Formula; Symmetry; Theory; Remark; Result
Cs2WCl2F4; C2/m; HSE06; -; theoretical minimum vertical gap between the valence and conduction bands 2.51 eV
Zn3(PO4)2·H2O; P21/c; HSE06; -; theoretical energy band gap 5.56 eV
gibbsite aluminum hydroxide; -; r²SCAN+rVV10; -; "CB effective mass m_n* within the layers 0.47 m_e; electron density-of-states effective mass 0.47 m_e; effective density of states for electrons at T = 300 K 8.1e+18 per cm³; ΔE to next CB 1.39 eV; valence-band hole effective mass 15 m_e; intralayer hole effective mass 10 m_e"
SrNi2Cu; R-3m; r2SCAN; -; net spin moment 0.07 μ_B/atom
Sr2IrCuN; P4/mmm; r2SCAN; metallic, and in good metals electrons carry most of the heat; "Pugh's ratio B/G 1.90; longitudinal sound velocity v_L 4.34 km/s; transverse acoustic velocity 2.41 km/s; average speed of sound 2.68 km/s; Debye temperature (Θ_D) 287 K; theoretical minimum κ_L 0.65 W m⁻¹ K⁻¹"
BaPd(NO2)4·H2O; P21/c; r2SCAN; -; "electric field gradient V_zz at Ba 5.63 ×10²¹ V/m²; η_Q(Ba) 0.45; absolute value of eQV_zz/h at the barium nucleus 32.1 MHz; highest Ba NQR frequency 16.6 MHz"
LaPd7P2; I4/mmm; r2SCAN; -; "orbital-resolved DOS at E_F for La 5d (eV⁻¹ per La atom) 0.26; orbital-resolved DOS at E_F for La 4f (eV⁻¹ per La atom) 0.025; orbital-resolved DOS at E_F for Pd 4d (eV⁻¹ per Pd atom) 0.30; orbital-resolved DOS at E_F for P 3p (eV⁻¹ per P atom) 0.59"
Cs3RbCo2Cl8; P-3m1; HSE06; -; theoretical energy band gap 4.66 eV
BaPdZn6; P4/mmm; r2SCAN; -; "R at λ = 450 nm 68 %; R at λ = 550 nm 72 %; R at λ = 633 nm 76 %; R at λ = 650 nm 76 %"
Ba5Sr2In5; R-3m; r2SCAN; -; "CIE L* 78; CIELAB a* 1; b* value 11; chroma in the CIE L*a*b* colour space 11"
Y5PdCu4; P4/mmm; r2SCAN; -; "interband contribution to ε_2 at 3 eV 6.2; interband contribution to ε_2 at 5 eV 8.8"
dysprosium oxymolybdate; C2/c; r2SCAN; -; conduction-band effective mass 10.00 m_e